PBEsol predicts that a neutral niobium vacancy in TaNbFe2B2 (Amm2, #38) (30-atom supercell, referenced to the pure elements) has a defect formation energy of 4.9 eV.